| formula | space group | system | functional | remark | equilibrium E$_{a}$ for Mo-vacancy-assisted diffusion from the ground-state site, Mo-rich [eV] | C-rich equilibrium activation enthalpy of diffusion via V_Mo, with its most stable site as the zero of energy [eV] |
|---|---|---|---|---|---|---|
| orthorhombic Mo$_{2}$C | Pbcn | Fe impurity, rich limits from the elemental reference phases or the onset of spontaneous vacancy formation, neglecting secondary compound phases | optB86b-vdW on r²SCAN geometries | the same calculation in r2SCAN missed its lab check | 5.01 | 4.73 |